AlInS6Si2 (Cm, monoclinic) | PET-MAD-S 1.6+D3(BJ) (machine-learned potential) (remark: doubtful: the cell and its end members may not have kept one structure) | energy of mixing from InSiS3 and AlSiS3 in the C2/m structure: -8.301 meV/atom